Calculated properties

compound; symmetry; method; result
Fe2HfLa; P2_1/m, no. 11; DFT-r2SCAN; "density 8.92 g/cm³; energy above competing phases 89 meV/atom; cohesive energy 5.01 eV/atom; states at Fermi level 0.65 per eV per atom"
BaO5Sb2Zn; Pbcm, no. 57; DFT-r2SCAN; energy of formation -1.8 eV per atom
O7Ta2Zr; P1, no. 1; r2SCAN+rVV10; energy of formation -3.3 eV per atom
BiInTe3; R-3m, no. 166; r2SCAN+rVV10; bulk modulus 32 GPa